Q: What does r2SCAN give for CaNi2Al (Pmma, #51)?
A: The mass density is 4.55 g/cm3, the energy relative to competing phases is 107 meV per atom, the cohesion energy is 4.04 eV/atom and the D(E_F) is 0.67 per eV per atom.

Q: What does r2SCAN give for LiAg3O4 (P-1)?
A: The net magnetization is 0.00 μ_B/atom.

Q: What does r²SCAN+rVV10, from the optical spectrum give for Sc7In3 (Immm, #71)?
A: The free-carrier plasma frequency ω_p is 1.84 eV.

Q: What does r²SCAN+rVV10 give for the (100) facet of Cs2In7Sb (P-4m2, #115)?
A: The surface energy per unit area is 0.49 J/m².